First-principles data

Compound & Symmetry & Case & Functional & Remark & DOS within ~0.4 eV of E$_{F}$ [states/eV per atom] \\
\hline
NbMoS$_{2}$Se$_{2}$ & P3m1 & -0.8% biaxial strain in the (0001) plane & GFN1-xTB (tight binding) & - & 0.509 \\
ThGeSe & I4/mmm & indium substitutional on germanium ($\mathrm{In_{Ge}}$), sublattice concentration 1/10 & r2SCAN meta-GGA & doubtful & 0.254 \\